{"compound": "PdAg₃", "system": "(100) thin film, about 12 Å thick ({0001} on the underlying hexagonal axes)", "method": "MS1", "work function [eV]": 4.55}
{"compound": "chalcopyrite CuBS₂", "system": "Au at the B position (AuB), 1 in 8", "method": "DFT (r2SCAN)", "a-axis length [angstrom]": 5.014, "cell length c [angstrom]": 9.397, "average distance from the impurity site to the 4 nearest atoms [angstrom]": 2.366, "relative change in volume per atom [%]": 5.027}
{"compound": "trigonal Ta₂NbCN₂", "space_group": "P3m1, no. 156", "system": "Zr at the Nb position (ZrNb), 1 in 4", "method": "DFT (r2SCAN)", "a-axis length [angstrom]": 2.990, "cell length c [angstrom]": 8.633, "average distance from the impurity site to the 6 nearest atoms [angstrom]": 2.302, "relative change in volume per atom [%]": 1.136}
{"compound": "rhombohedral Hf₄Cr₃C₂N₅", "space_group": "R3m, no. 160", "system": "S at the N position (SN) (site 1 of 5), 20% S", "method": "DFT (PBEsol)", "DOS near E_F (about ±0.4 eV) [states/eV per atom]": 0.466, "spin polarization P close to the Fermi level [%]": 12.76, "total spin magnetic moment of the cell [Bohr magnetons]": 5.261, "maximum local spin moment [Bohr magnetons]": 1.774}
{"compound": "monoclinic Ag₉Cu₃Sn₄", "space_group": "Pm, no. 6", "system": "neutral vacant Ag site (VAg) (site 2 of 9), 32-atom cell", "method": "r2SCAN+D3(BJ)-ATM", "remark": "doubtful: the k-mesh, or the interpolation on it, may be too coarse", "DOS near E_F (about ±0.4 eV) [states/eV per atom]": 0.288}
{"compound": "As4O2SeS3", "space_group": "Cm", "method": "rev-vdW-DF2", "remark": "doubtful", "hole effective mass (harmonic mean over directions) [m_0]": 1.040}
{"compound": "tetragonal VPt₁₂Pd₃", "space_group": "P4/mmm, no. 123", "method": "PBEsol+DMFT", "highest long-lived on-site d-electron moment in the paramagnetic (PM) phase [Bohr magnetons]": 0.444, "maximum short-time (τ = 0) d-shell moment [Bohr magnetons]": 1.900}
{"compound": "In3AlAs2Sb2", "space_group": "Fmm2", "system": "neutral As vacancy, 32-atom cell, from the pure elements", "method": "hybrid DFT (HSE06)", "remark": "doubtful: it includes the strain energy of another functional's geometry", "formation energy [eV]": 3.03}
{"compound": "monoclinic BiSb₃S₂Te₄", "space_group": "Pm, no. 6", "system": "isolated sheet, 1 layer", "method": "TASK", "remark": "doubtful", "E_vac − E_VBM [eV]": 5.15}
{"compound": "tetragonal SnGeSi₅C", "space_group": "I4̄, no. 82", "method": "DFT-LDA", "remark": "doubtful: it includes the strain energy of another functional's geometry", "ΔE_mix vs. I4̄ Ge₂Si₅C and I4̄ Sn₂Si₅C [meV per atom]": -16.86}
{"compound": "orthorhombic CoCuInBi", "space_group": "Pmc2₁, no. 26", "method": "DFT (PBEsol)", "frequency of the lowest Γ-point optical mode (negative values denote imaginary frequencies) [cm^-1]": 61.75}
{"compound": "CaSeO3", "space_group": "P21/c", "system": "P substituting for O (site 2 of 3), 1 in 24", "method": "r2SCAN+rVV10", "total spin magnetic moment of the cell [Bohr magnetons]": 1, "maximum local spin moment [Bohr magnetons]": 0.397}
{"compound": "hexagonal Ni₂AsSe₂", "space_group": "P6₃/mmc, no. 194", "system": "isolated sheet, 4 layers", "method": "r2SCAN+D3(BJ)", "work function [eV]": 5.35}
{"compound": "tetragonal Y₂Sc₂In₂O", "space_group": "I4/mmm, no. 139", "method": "DFT (r2SCAN)", "average volume per atom [Å^3/atom]": 22.5}
{"compound": "tetragonal LaRhGa(100) surface", "space_group": "P4/nmm, no. 129", "system": "4.3 Å film", "method": "hybrid DFT (HSE06)", "remark": "doubtful: it includes the strain energy of another functional's geometry", "γ_surf [J/m2]": 1.06}
{"compound": "marcasite-type RuN₂", "system": "Ni at the Ru position (NiRu), 1 in 8", "method": "r2SCAN+rVV10", "DOS near E_F (about ±0.4 eV) [states/eV per atom]": 0.384}
{"compound": "hexagonal Ca₂YGa₆(101̄0) surface", "space_group": "P6/mmm, no. 191", "system": "6.3 Å film", "method": "HSE12s", "work function [eV]": 3.96}
{"compound": "hexagonal Fe(112̄0) surface", "space_group": "P6/mmm, no. 191", "system": "3.8 Å film", "method": "DFT (r2SCAN)", "net spin moment [μB/atom]": 2.93}
{"compound": "orthorhombic Cs₂As₃", "space_group": "Fmmm, no. 69", "method": "DFT (r2SCAN)", "average volume per atom [Å^3/atom]": 40.6}
{"compound": "Ag2HgGeS2Se2", "space_group": "Fmm2", "system": "(110) surface, 14.4 Å film", "method": "DFT (r2SCAN)", "CBM depth below vacuum [eV]": 5.37}
{"compound": "orthorhombic Zr₂Ti₃N₅(010) surface", "space_group": "Immm, no. 71", "system": "6.6 Å film", "method": "hybrid DFT (HSE06)", "calculated band-gap energy [eV]": 0.00}
{"compound": "Rb6HgS4", "space_group": "P63mc", "system": "Tl substituting for Hg, 1 in 4", "method": "r2SCAN+D3(BJ)-ATM", "total spin magnetic moment of the cell [Bohr magnetons]": 1, "maximum local spin moment [Bohr magnetons]": 0.176}
{"compound": "monoclinic Tl₅Cl₃Br₂(010) surface", "space_group": "C2/m, no. 12", "system": "4.4 Å film", "method": "DFT (PBEsol)", "γ_surf [J/m2]": 0.11}
{"compound": "orthorhombic Mo₃ReS₄Se₄", "space_group": "Pmm2, no. 25", "system": "neutral vacant Se site (VSe) (next to 3 Mo), 24-atom cell", "method": "r2SCAN+D3(BJ)", "DOS near E_F (about ±0.4 eV) [states/eV per atom]": 0.320}